transition-state theory on r2SCAN+rVV10 gives AlCl3 adsorbed on amorphous SiO2 surface bearing 4.1 OH groups per nm² (A = 1.45 nm², P = 10 Pa) (remark: not checked against measurements; one patch of a glass that a learned potential made; the reference surface relaxed to a lower form; the slab has a lower form) a log10 of the equilibrium fractional coverage by the intact molecule, ignoring reactions (250 °C) of 0.0.